monoclinic HfO2 [P21/c], Zr on Hf's site next to interstitial Cu, charge 0, spin 1/2, about C1 symmetry, nucleus: Cu with 3 O at 1.95 to 2.19 Å, 1 Zr at 2.55 Å and 3 Hf at 2.63 to 2.74 Å, part of the defect, 2.55 Å from the atom with the most spin
functional: r2SCAN on HSE06 geometries
remark: transition-metal guests' couplings missed their lab check; this charge is never the stable one
isotropic hyperfine coupling constant a_iso for ⁶³Cu: 1946 MHz
dipolar ⁶³Cu hyperfine coupling A_dip (A∥ = A_iso + 2A_dip): 41.3 MHz